Formula	System	Functional	Remark	¹⁷O quadrupole coupling constant (C_Q) [MHz]
a-InGaZnO4 (low density, 5.53 g/cc)	O atom (bonded to 1 Ga and 2 Zn; 3.20 Å from the defect) at an O vacancy (charge 0; the missing O was bonded to 2 Ga and 2 Zn; nearest metals Ga at 1.2 Å, Zn at 1.8 Å, Zn at 1.9 Å, Ga at 2.6 Å and Ga at 2.9 Å)	LAK on r²SCAN geometries	such values missed their lab check; a learned potential made the glass	4.44
amorphous In-Ga-Zn oxide (In:Ga:Zn = 10:1:1)	O atom (bonded to 3 In; 3.78 Å from the defect) at an O vacancy (charge +2; the missing O was bonded to 3 In; nearest metals In at 2.4 Å, In at 2.6 Å, In at 2.9 Å, In at 2.9 Å and Zn at 3.2 Å)	HSE06 on r²SCAN geometries	such values missed their lab check; a learned potential made the glass	5.50
amorphous In-Ga-Zn oxide (In:Ga:Zn = 2:1:3)	O atom (bonded to 1 Ga and 3 Zn; 3.46 Å from the defect) at interstitial H (charge -1; as H on metal; nearest metals Zn at 1.6 Å, Zn at 1.9 Å, Zn at 2.8 Å, Zn at 3.0 Å and In at 3.1 Å)	LAK on r²SCAN geometries	such values missed their lab check; a learned potential made the glass; the structure isn't a minimum in HSE06; usually not the lowest form at this charge	-2.47
a-In–Ga–Zn–O with cation ratio In:Ga:Zn = 3:1:2	O atom (bonded to 2 In and 1 Ga; 3.03 Å from the defect) at an O vacancy (charge 0; the missing O was bonded to 4 In; nearest metals In at 1.7 Å, In at 2.1 Å, In at 2.2 Å, In at 2.4 Å and Ga at 3.4 Å)	HSE06 on r²SCAN geometries	such values missed their lab check; a learned potential made the glass; includes a lasting rearrangement of the glass	4.89